Compound & Space group & Theory & Result \\
\hline
CaHfCu2 & P4/mmm & r²SCAN & main component V$_{zz}$ of the EFG tensor at Ca -2.94 ×10²¹ V/m²; electric field gradient asymmetry η at the calcium nucleus 0.00; absolute value of eQV_zz/h at the calcium nucleus 2.90 MHz; highest-frequency Ca NQR line 0.622 MHz; main component V$_{zz}$ of the EFG tensor at Hf 15.4 ×10²¹ V/m²; electric field gradient asymmetry η at the hafnium nucleus 0.00 \\
tetragonal Ru$_2$HfSc & #123 & r²SCAN & main component V$_{zz}$ of the EFG tensor at Sc -0.16 ×10²¹ V/m²; electric field gradient asymmetry η at the scandium nucleus 0.00; absolute value of eQV_zz/h at the scandium nucleus 0.829 MHz; highest-frequency Sc NQR line 0.178 MHz; main component V$_{zz}$ of the EFG tensor at Hf 2.27 ×10²¹ V/m²; electric field gradient asymmetry η at the hafnium nucleus 0.00 \\
Na2MgIrO4 & P2/m & r²SCAN & main component V$_{zz}$ of the EFG tensor at Mg 0.97 ×10²¹ V/m²; electric field gradient asymmetry η at the magnesium nucleus 0.92; absolute value of eQV_zz/h at the magnesium nucleus 4.65 MHz; highest-frequency Mg NQR line 1.24 MHz \\
monoclinic Pt$_8$PdNi$_2$ & #12 & r²SCAN & main component V$_{zz}$ of the EFG tensor at Ni 4.45 ×10²¹ V/m²; electric field gradient asymmetry η at the nickel nucleus 0.35; absolute value of eQV_zz/h at the nickel nucleus 17.4 MHz; highest-frequency Ni NQR line 8.90 MHz; main component V$_{zz}$ of the EFG tensor at Pd 1.75 ×10²¹ V/m²; electric field gradient asymmetry η at the palladium nucleus 0.53 \\